Computed values

With r2SCAN, we obtain for KAsTeO6 in P312, trigonal a r2SCAN Boltzmann-transport lattice thermal conductivity κl along the best-conducting direction at 300 K of 11.27 W m-1 K-1.